Computed values

Q: What does transition-state theory on rev-vdW-DF2//r²SCAN+rVV10 give for the reaction RuO4 → RuO4* (between the inhibitors) at a full inhibitor layer of 1-hexyne (bound by BuCCH → C6H9* + ½ H2; 6.3 per nm²), less one molecule per cell, on bare Ru(0001) slab (in-plane cell area 1.57 nm², pressure of the gas 10 Pa) (remark: not checked against measurements; from a constrained structure, not a true saddle; the adsorbed precursor is ionized, so this holds only at about one per cell; the top may be a constrained point on the way into the layer; with estimated vibrations)?
A: The log₁₀ of the net reaction rate per surface site (s⁻¹) at 150 °C, side reactions ignored is 3.4, the log₁₀ of the net reaction rate per surface site (s⁻¹) at 250 °C, side reactions ignored is 2.3 and the log₁₀ of the net reaction rate per surface site (s⁻¹) at 350 °C, side reactions ignored is -0.1.

Task: estimate the transition-state theory on ωB97M-V//r²SCAN+rVV10 result for the reaction O-H* + GaCl3 → O-GaCl2* + HCl on a-HfO2 (6.7 OH/nm²) (in-plane cell area 1.19 nm², pressure of the gas 10 Pa) (remark: r2SCAN+rVV10 missed its lab check on sticking probabilities; a lower path may exist; an upper limit; one patch of a glass that a learned potential made; the products lie above the transition state; the saddle covers only an earlier part of the step; with estimated vibrations).
Answer: lg of the reactive collision probability at the surface at 250 °C 0.0

Task: estimate the transition-state theory on r²SCAN+rVV10 result for the reaction O-[C6H12BO2]* + MoCl5 → O-MoCl4* + [C6H12BO2]Cl at a full inhibitor layer of pinacolborane (bound by HBpin + H* → BC6H12O2* + H2; 2.7 per nm²), less one molecule per cell, on a-Al2O3 (7.2 OH/nm²) (in-plane cell area 1.11 nm², pressure of the gas 10 Pa) (remark: not checked against measurements; an unconfirmed saddle; one patch of a glass that a learned potential made; the slab has a lower form; with estimated vibrations).
Answer: Arrhenius parameter Ea for the rate constant from the adsorbed state at 400 °C 1.14 eV, log10 of the pre-exponential factor for the reaction from the adsorbed state in s⁻¹ at 400 °C 14.0, base-10 logarithm of the unimolecular rate constant from the adsorbed state in s⁻¹ at 400 °C 5.5, log kb (base 10, backward reaction, s⁻¹) at 400 °C 10.1 and lg of the reactive collision probability at the surface at 400 °C -3.5

Task: estimate the r²SCAN+rVV10 result for the reaction Hf(NMe2)4 → C8H23HfN4* + H* (by C-H scission; Hf(NMe2)4 = tetrakis(dimethylamido)hafnium) at a full inhibitor layer of CF3C2H4SH (bound by CF3C2H4SH → C3H4SF3* + ½ H2; 6.1 per nm²) on bare W(110) slab (supercell area of 1.48 nm²) (remark: not checked against measurements; from a constrained structure, not a true saddle).
Answer: apparent activation energy relative to the separated reactants 7.22 eV, reaction barrier from the adsorbed state 7.83 eV and ΔETS = ETS(with inhibitor) − ETS(without inhibitor), best site on each surface 10.84 eV

Task: estimate the transition-state theory on ωB97M-V//r²SCAN+rVV10 result for the reaction Mo(CO)6 → Mo(CO)5* + CO on α-cristobalite SiO2(101) with 4.9 Si-H per nm² (1.63 nm² cell, gas at 10 Pa) (remark: r2SCAN+rVV10 missed its lab check on sticking probabilities; a lower path may exist; the saddle may be that of another motion).
Answer: log₁₀ of the net reaction rate per surface site (s⁻¹) at 150 °C, side reactions ignored -11.9, log₁₀ of the net reaction rate per surface site (s⁻¹) at 250 °C, side reactions ignored -9.5, log₁₀ of the net reaction rate per surface site (s⁻¹) at 350 °C, side reactions ignored -7.8 and log₁₀ of the net reaction rate per surface site (s⁻¹) at 450 °C, side reactions ignored -6.6

Task: estimate the transition-state theory on r²SCAN+rVV10 result for the reaction C4H10O3P* + H2 → BuPO3H2 + H* at a full inhibitor layer of butylphosphonic acid (bound by BuPO3H2 + H* → PC4H10O3* + H2; 5.1 per nm²) on Si(100)-(2×1), with one H on each dimer atom (1.18 nm² cell, gas at 10 Pa) (remark: this method missed its lab check on layers' densities and losses; an upper limit; from a constrained structure, not a true saddle; with estimated vibrations).
Answer: log₁₀ of the net reaction rate per surface site (s⁻¹) at 150 °C, side reactions ignored -28.0, log₁₀ of the net reaction rate per surface site (s⁻¹) at 250 °C, side reactions ignored -21.9, log₁₀ of the net reaction rate per surface site (s⁻¹) at 350 °C, side reactions ignored -17.7 and log₁₀ of the net reaction rate per surface site (s⁻¹) at 450 °C, side reactions ignored -14.7

Task: estimate the transition-state theory on r²SCAN+rVV10 (no better than guessing on published processes) result for the initial uptake of hydridodimethylaluminium with no inhibitor on clean Cu(111) surface versus an a-SiO2 surface with 4.1 OH groups per nm² (precursor supplied at 10 Pa) (remark: this method missed its lab check on sticking probabilities; first steps on ideal surfaces, not a film's selectivity; one patch of a glass that a learned potential made; the slab has a lower form; this approach missed its lab check on selectivity; uptake on Cu(111) may be too high).
Answer: log10 of the uptake rate ratio of Cu(111) to SiO2 at 150 °C 0.0, log10 of the uptake rate ratio of Cu(111) to SiO2 at 250 °C 0.0 and log10 of the uptake rate ratio of Cu(111) to SiO2 at 350 °C 0.0

Q: What does transition-state theory on r²SCAN+rVV10 give for the reaction MoO2(acac)* + H2 → (MoO2(acac)·H2)* (with its H-H bond parted) on amorphous MoO3 with 4.1 OH per nm² (a model of molybdenum's native oxide), carrying the product of O-H* + MoO2(acac)2 → O-MoO2(acac)* + Hacac (in-plane cell area 1.46 nm², pressure of the gas 10 Pa) (remark: not checked against measurements; from a constrained structure, not a true saddle; one patch of a glass that a learned potential made; the precursor's own reaction is doubtful; with estimated vibrations)?
A: The log₁₀ of the net reaction rate per surface site (s⁻¹) at 150 °C, side reactions ignored is -17.6, the log₁₀ of the net reaction rate per surface site (s⁻¹) at 250 °C, side reactions ignored is -13.5, the log₁₀ of the net reaction rate per surface site (s⁻¹) at 350 °C, side reactions ignored is -10.6 and the log₁₀ of the net reaction rate per surface site (s⁻¹) at 450 °C, side reactions ignored is -8.7.

Q: What does r²SCAN+rVV10 give for the reaction Mn(EtCp)2 → Mn(EtCp)* + EtCp* (Mn(EtCp)2 = bis(ethylcyclopentadienyl)manganese) on clean TiN(100) (supercell area of 1.16 nm²) (remark: a structure isn't fully relaxed; crowded by its periodic images)?
A: The smallest of the 5 scissile manganese–carbon bond distances at the transition state is 2.56 Å, the longest manganese–carbon distance in the transition state among the 5 such bonds broken in the reaction is 4.61 Å and the minimum possible magnitude of the transition state's imaginary frequency is 61 cm^-1.

Task: estimate the transition-state theory on ωB97M-V//r²SCAN+rVV10 result for the reaction N-H* + Ni(dmap)2 → N-Ni(dmap)* + Hdmap (Ni(dmap)2 = bis(1-dimethylamino-2-propoxo)nickel) on amorphous Si3N4 with surface densities of 4.3 NH2 and 4.3 NH per nm² (in-plane cell area 2.33 nm², pressure of the gas 10 Pa) (remark: r2SCAN+rVV10 missed its lab check on sticking probabilities; a lower, reacted state exists; a structure isn't fully relaxed; its edge-sharing tetrahedra may be unusually reactive; its electronic state is in doubt; one patch of a glass that a learned potential made; the slab has a lower form).
Answer: Arrhenius parameter Ea for the rate constant from the adsorbed state at 250 °C 1.06 eV, base-10 logarithm of the unimolecular rate constant from the adsorbed state in s⁻¹ at 250 °C 3.4, log kb (base 10, backward reaction, s⁻¹) at 250 °C 13.0 and lg of the reactive collision probability at the surface at 250 °C -4.4

Q: What does rev-vdW-DF2//r²SCAN+rVV10 give for the reaction [C5H4N]* + Ru(PhEt)(Et-chd) → [C5H4N]Ru(PhEt)* + Et-chd (Ru(PhEt)(Et-chd) = (1-ethyl-1,4-cyclohexadiene)(ethylbenzene)ruthenium) at a full inhibitor layer of pyridine (bound by pyridine → C5H4N* + ½ H2; 4.7 per nm²), less one molecule per cell, on bare Cu(111) slab (supercell area of 1.48 nm²) (remark: not checked against measurements; from a constrained structure, not a true saddle)?
A: The apparent activation energy relative to the separated reactants is 2.10 eV and the reaction barrier from the adsorbed state is 2.90 eV.

Q: What does rev-vdW-DF2//r²SCAN+rVV10 give for the reaction [C6H5N]H* + Hf(NMe2)4 → [C6H5N]Hf(NMe2)3* + HNMe2 (Hf(NMe2)4 = tetrakis(dimethylamido)hafnium) at a full inhibitor layer of aniline (bound by aniline + OH* → C6H6N* + H2O; 3.3 per nm²) on hydroxylated (0001) surface of hexagonal La2O3 with 10.0 OH groups per nm² (supercell area of 1.20 nm²) (remark: not checked against measurements; other bonds change too; the slab has a lower form; the surface has many forms, and lower ones may exist)?
A: The ΔE, separated reactants → adsorbed products is 0.99 eV and the ΔE, separated reactants → separated products is 0.67 eV.

Task: estimate the r²SCAN+rVV10 result for the reaction Si2H6 → SiH2(SiH3)* + H* on H-passivated Ge(100)-2×1 with each dimer atom bonded to one H (supercell area of 1.28 nm²).
Answer: Si–Ge separation at the saddle point for the bond that forms 3.48 Å, H–Ge separation at the saddle point for the bond that forms 1.92 Å, Si–H separation at the saddle point for the bond that breaks 1.53 Å and minimum possible magnitude of the transition state's imaginary frequency 131 cm^-1

Task: estimate the transition-state theory on r²SCAN+rVV10 result for the reaction Ru(dmbd)(CO)3 → Ru(dmbd)(CO)2* + CO (Ru(dmbd)(CO)3 = tricarbonyl(2,3-dimethylbutadiene)ruthenium) on (0001) face of 4H-SiC with a single OH on every outermost silicon (in-plane cell area 0.98 nm², pressure of the gas 10 Pa) (remark: this method missed its lab check on sticking probabilities; from a constrained structure, not a true saddle; on the hexagonally stacked one of this polytype's two terraces; with estimated vibrations).
Answer: log₁₀ of the net reaction rate per surface site (s⁻¹) at 150 °C, side reactions ignored -21.5, log₁₀ of the net reaction rate per surface site (s⁻¹) at 250 °C, side reactions ignored -18.0, log₁₀ of the net reaction rate per surface site (s⁻¹) at 350 °C, side reactions ignored -15.6 and log₁₀ of the net reaction rate per surface site (s⁻¹) at 450 °C, side reactions ignored -13.8

Task: estimate the transition-state theory on r²SCAN+rVV10 result for the reaction MoCl5 → MoCl4* + Cl* at a full inhibitor layer of (dimethylamino)dimethyl(3,3,3-trifluoropropyl)silane (bound by SiMe2(C2H4CF3)(NMe2) → SiC7H15NF3* + ½ H2; 2.0 per nm²) on bare Mo(110) (1.54 nm² cell, gas at 10 Pa) (remark: not checked against measurements; from a constrained structure, not a true saddle; other bonds change too; the adsorbed precursor is ionized, so this holds only at about one per cell; the top may be a constrained point on the way into the layer; with estimated vibrations).
Answer: log₁₀ of the net reaction rate per surface site (s⁻¹) at 250 °C, side reactions ignored 2.9, log₁₀ of the net reaction rate per surface site (s⁻¹) at 400 °C, side reactions ignored 4.0 and log₁₀ of the net reaction rate per surface site (s⁻¹) at 550 °C, side reactions ignored 4.0

Task: estimate the transition-state theory on r²SCAN+rVV10 result for the reaction O-H* + TiCl4 → O-TiCl3* + HCl at a full inhibitor layer of acetylacetone (enol) (bound by Hacac + OH* → C5H7O2* + H2O; 2.0 per nm²) on a-TiO2 (4.1 OH/nm²) (in-plane cell area 1.46 nm², pressure of the gas 10 Pa) (remark: not checked against measurements; from a constrained structure, not a true saddle; one patch of a glass that a learned potential made; the products lie above the transition state; with estimated vibrations).
Answer: Arrhenius parameter Ea for the rate constant from the adsorbed state at 250 °C 0.43 eV, log10 of the pre-exponential factor for the reaction from the adsorbed state in s⁻¹ at 250 °C 13.1, base-10 logarithm of the unimolecular rate constant from the adsorbed state in s⁻¹ at 250 °C 9.0 and lg of the reactive collision probability at the surface at 250 °C -0.1

Task: estimate the RPBE//r²SCAN+rVV10 result for the reaction C6H9* + H2 → hexyne + H* at a full inhibitor layer of 3-hexyne (bound by hexyne → C6H9* + ½ H2; 3.4 per nm²) on bare Co(0001) (1.47 nm² cell) (remark: r2SCAN+rVV10 missed its lab check on layers' densities and losses; a higher saddle may lie on the way; a lower path may exist).
Answer: apparent activation energy relative to the separated reactants 0.12 eV and maximum barrier from a local minimum on the reaction path 0.25 eV

Task: estimate the transition-state theory on r²SCAN+rVV10 result for the reaction C2H5O* + H2O → EtOH + OH* at a full inhibitor layer of ethanol (bound by EtOH → C2H5O* + ½ H2; 4.2 per nm²) on bare Pt(111) (1.67 nm² cell, gas at 10 Pa) (remark: this method missed its lab check on layers' densities and losses; other bonds change too).
Answer: Arrhenius parameter Ea for the rate constant from the adsorbed state at 250 °C 1.27 eV, log10 of the pre-exponential factor for the reaction from the adsorbed state in s⁻¹ at 250 °C 13.3, base-10 logarithm of the unimolecular rate constant from the adsorbed state in s⁻¹ at 250 °C 1.0, log kb (base 10, backward reaction, s⁻¹) at 250 °C 5.6, −kB d ln k_des/d(1/T) of the gaseous product at 250 °C 0.84 eV and base-10 logarithm of the Arrhenius A factor for release of the gaseous product from the surface, in s⁻¹, at 250 °C 16.9

Q: What does transition-state theory on optB88-vdW//r²SCAN+rVV10 give for the reaction [C4H9O3P]* + Ru(tmm)(CO)3 → [C4H9O3P]Ru(tmm)(CO)2* + CO (Ru(tmm)(CO)3 = tricarbonyl(trimethylenemethane)ruthenium) at a full inhibitor layer of butylphosphonic acid (bound by BuPO3H2 → PC4H10O3* + H*; 2.8 per nm²), less one molecule per cell, on wurtzite CoO(0001) with 5.7 bridging OH per nm² (a model of native cobalt oxide) (in-plane cell area 1.40 nm², pressure of the gas 10 Pa) (remark: not checked against measurements; an unconfirmed saddle; this method nearly closes the oxide's gap; with estimated vibrations)?
A: The log₁₀ of the net reaction rate per surface site (s⁻¹) at 150 °C, side reactions ignored is -9.5, the log₁₀ of the net reaction rate per surface site (s⁻¹) at 250 °C, side reactions ignored is -7.6 and the log₁₀ of the net reaction rate per surface site (s⁻¹) at 350 °C, side reactions ignored is -6.5.

Q: What does HSE06-D3(BJ)//r²SCAN+rVV10 give for the reaction Mo(MeCp)(CO)2(NO) → Mo(CO)2(NO)* + MeCp* (Mo(MeCp)(CO)2(NO) = dicarbonyl(methylcyclopentadienyl)(nitrosyl)molybdenum) on amorphous WO3 with 4.1 OH per nm² (a model of tungsten's native oxide) (1.46 nm² cell) (remark: r2SCAN+rVV10 missed its lab check on barriers; from a constrained structure, not a true saddle; one patch of a glass that a learned potential made)?
A: The reaction barrier from the adsorbed state is 1.27 eV and the apparent activation energy relative to the separated reactants is 0.51 eV.